(101) face of alpha-cristobalite SiO₂ carrying 4.9 hydroxyls per square nanometre as single silanols, adsorbed product of the step Y-O-H* + HfCl4 → Y-O-HfCl3* + HCl (earlier: YCp3 binds at O-H and loses Cp as CpH, then H2O replaces the grafted group's Cp with OH, releasing CpH (twice)), coverage 0.61 per nm² by r2SCAN on r2SCAN+rVV10 geometries (remark: one OH had gained or lost an atom beforehand, which the equation doesn't show; the product may have lower forms) → shift of the vacuum level by the adsorbate (relative to the adsorbate-free surface) 0.02 eV
decomposition of adsorbed CH₂C(CH)CH₂ to adsorbed CH₂C(C)CH₂ and adsorbed H on the nitrogen-terminated (101̄1) face of ε-TaN by rev-vdW-DF2 → C-H distance in the transition state (breaking bond) 1.63 Å, magnitude of the transition state's imaginary frequency (rigid slab) 816 cm-1, net Bader charge on the adsorbate in the transition state -1.62 e, zero-point correction to the forward barrier -0.13 eV
Mo(N(CH3)2)4 adsorbed on Mo/N-terminated β-Mo2N(001) by RPBE//rev-vdW-DF2 (remark: the same calculation in rev-vdW-DF2 missed its lab check) → adsorption energy (negative if bound) -0.47 eV, formation energy (against Mo(s), CH4(g), NH3(g) and H2(g)) 10.47 eV
single-layer PtSe₂ stacked on single-layer GaSe in the parallel AbbA CaB arrangement, sites lettered from the bottom, anions in capitals, strained to a common lattice by HSE06-D3(BJ) on r2SCAN+rVV10 geometries (remark: not checked against measurements; sensitive to the layer spacing, which this method didn't relax) → energy relative to AbbA BcA stacking 0.39 meV per unit cell
YAG (Y3Al5O12) [Ia-3d], interstitial Cu by HSE (remark: a lower state may be missing; less sure for a partly filled d or f shell; the host's gap may be too narrow; this method missed its lab check) → transition level above valence band (+2/+1) 2.10 eV, transition level below conduction band (+2/+1) 4.20 eV
Ta_Mo defect at a depth of 4.6 Å in Mo/Si-terminated tetragonal MoSi₂(110) by rev-vdW-DF2 (remark: this method missed its lab check on pure metals) → substitution energy (Ta taken from solid Ta, Mo returned to solid Mo) 0.42 eV
OH-terminated a-WO₃ (4.1 OH/nm²) as a model for tungsten native oxide, reaction O-[C3H9Si]* + MoCl5 → O-MoCl4* + [C3H9Si]Cl at a full inhibitor layer of (dimethylamino)trimethylsilane (bound by SiMe3(NMe2) + H* → SiC3H9* + C2H7N; 2.7 per nm²), 1.46 nm² cell by rev-vdW-DF2//r2SCAN+rVV10 (remark: not checked against measurements; a surface atom is drawn up, over an unknown barrier; one patch of a glass that a learned potential made) → reaction energy (from the separated reactants to the adsorbed products) 0.92 eV, reaction energy (from the separated reactants to the separated products) 0.97 eV
substitutional Cl at the O site in a-InGaZnO with In:Ga:Zn = 4:2:3, mean over sites by r²SCAN (remark: a learned potential made the glass; not checked against measurements; some of its traps are shallow in r2SCAN, and may ionise in a larger cell) → transition level below conduction band (+1/-1) -1.11 eV
otherwise clean silicon(111)-2×2 with adatoms, reaction Cl* + H* → HCl(g) (recombinative desorption) at an adatom and the nearest rest atom (Ge-Cl and Ge-H), 1.54 nm² cell by r2SCAN+rVV10 → Cl-H distance at the transition state (a bond that the reaction forms) 1.52 Å, Ge-H distance at the transition state (a bond that the reaction breaks) 1.86 Å, Ge-Cl distance at the transition state (a bond that the reaction breaks) 2.85 Å, lower bound on the transition state's imaginary frequency 221 cm-1
freestanding HfO₂ membrane with (1̄11) faces and 3 cation layers, derived from the monoclinic P21/c polymorph, with 4 H2O taken up on each face per 44 Å² cell by one-shot HSE06 on r2SCAN+rVV10 orbitals and geometries (remark: the same calculation in r2SCAN+rVV10 missed its lab check) → surface energy (mean of both faces, relative to the crystal and free H2O at 0 K) -0.30 J/m2, energy change from the bare film (per H2O taken up, negative if favorable) -0.975 eV
reaction Ru(EtCp)* → Ru* + (EtCp)* on Ru/Si-terminated CsCl-type RuSi(110) by optB88-vdW//rev-vdW-DF2 (remark: this method puts whole depositions too far uphill) → reaction energy (each species adsorbed separately) 1.69 eV
orthorhombic tantalum(V) nitride by r2SCAN+rVV10//rev-vdW-DF2 (remark: not checked against measurements) → harmonic enthalpy of formation at 298 K (from solid Ta and N2 gas at 1 bar) -1.308 eV/atom
bare W(110), C atom (in C6H6N; bonded to H and 2 C, and to 2 W of the surface) of the adsorbed product of the step aniline → NHPh* + H* (aniline dissociates at a bond to H), coverage 0.88 per nm² by r2SCAN on r2SCAN+rVV10 geometries (remark: the product may have lower forms) → Bader charge of C (ground state) -0.26 e, Bader charge of C (with the core hole, counting its charge) -1.20 e, adsorbate's gain of Bader electrons with the core hole (which overstates the charge transfer) 0.83
single Rh adatom on the Rh_0.75Bi_0.25 surface alloy on Rh(111) (alloyed in the top layer only) by GGA-PBEsol (remark: not checked against measurements; the added element's arrangement is assumed) → hopping diffusion barrier in the easiest direction 0.596 eV, barrier for exchange with a surface atom 0.737 eV
Ru (0001), bare, reaction HfCp2Cl2 → C10H9Cl2Hf* + H* (by C-H scission; HfCp2Cl2 = dichlorobis(cyclopentadienyl)hafnium), 1.01 nm² cell, gas at 10 Pa by transition-state theory on rev-vdW-DF2//r2SCAN+rVV10 (remark: this method missed its lab check on sticking probabilities; a higher saddle may lie on the way; a lower path may exist; assumes that the H is carried off; other bonds change too; with estimated vibrations) → log10 of the net rate per site in s⁻¹, ignoring competing reactions (150 °C) 4.1, log10 of the net rate per site in s⁻¹, ignoring competing reactions (250 °C) 4.1, log10 of the net rate per site in s⁻¹, ignoring competing reactions (350 °C) 4.0, log10 of the net rate per site in s⁻¹, ignoring competing reactions (450 °C) 4.0
step in which adsorbed Al(C₂H₅)₃ and adsorbed TaCl₅ react to give adsorbed Al(C₂H₅)₃Cl and adsorbed TaCl₄ on Al-terminated Al₃Ta(110) by r2SCAN+rVV10//rev-vdW-DF2 (remark: the same calculation in rev-vdW-DF2 missed its lab check; the program warned about an electronic state; close to its periodic image, so may depend on the cell's size; a lower path, on which other bonds change too, may exist; a much lower path may exist; no saddle was found on the path; further bonds break past the saddle) → energy of the proposed path's top above the separately adsorbed reactants 1.87 eV
β-ZrF₄(100) slab with one ZrF₄ unit added, reaction Zr* + F* + HCl(g) → ZrCl* + HF(g) at the added Zr atom (originally bonded to 6 F), 1.54 nm² cell by RPBE//r2SCAN+rVV10 (remark: not checked against measurements) → reaction energy of the ligand's uptake 0.36 eV
Ba4Bi3 [I-43d], r2SCAN structure by GGA-PBEsol (remark: without dispersion, so weakly bound layers or chains may lie too far apart) → mean Fermi velocity 2.07 ×10⁵ m/s
I/Cu(111) with 4.6 I atoms nm⁻² adsorbed on the originally clean surface, removal of one surface atom as CuI2(g), 0.66 nm² cell by r2SCAN+rVV10 (remark: not checked against measurements; an upper bound) → removal energy (at the easiest site found, with any ligands taken from the surface) 5.65 eV
bare (111)-oriented silver surface, ordered monolayer of the thiol C6H6S (R-SH → RS* + ½ H2, R = phenyl), 3.47 molecules per nm², 1 per cell by rev-vdW-DF2 (remark: this kind of calculation missed its lab check; without the metal adatoms that real thiolates bind; such changes were mostly too negative) → change in work function on coating -0.38 eV
gaseous NiF3, name: nickel trifluoride by PBE0-D3(BJ)//ωB97X-D3(BJ) (remark: not checked against measurements; the double hybrid and the other functionals disagree; not a one-electron transition, so may not be a spectrum's first strong band) → vertical ionization energy 13.34 eV
GaAs [F-43m], interstitial Zn at the As core of the 90° Shockley partial, Burgers vector 1/6⟨112⟩, line along ⟨110⟩, glide plane (111), core structure: glide set, with the double-period reconstruction, one defect per 16.0 Å of line by r²SCAN (remark: this method missed its lab check in Si; the core shifts or is rebuilt, so it depends on the defects' spacing; includes the potential of a charged line, which depends on the cell) → binding energy to the dislocation (positive if they attract, Fermi level 0.2 eV above the valence band) 1.11 eV, binding energy to the dislocation (positive if they attract, Fermi level 0.82 eV above the valence band) 3.05 eV
Al2Ti [Cmmm], antisite disorder, long-range order parameter 0.74, where 1 is ordered and 0 random by GGA-PBEsol → shortest distance from Ti to the nearest Ti 2.67 Å, shortest distance from Ti to the nearest Al 2.67 Å, shortest distance from Al to the nearest Al 2.67 Å
gaseous Ru(acac)2, name: bis(acetylacetonato)ruthenium by PBE0-D3(BJ)//ωB97X-D3(BJ) (remark: not checked against measurements) → vertical ionization energy 6.55 eV, vertical electron affinity 1.00 eV, adiabatic electron affinity 1.04 eV, anion vertical detachment energy 1.04 eV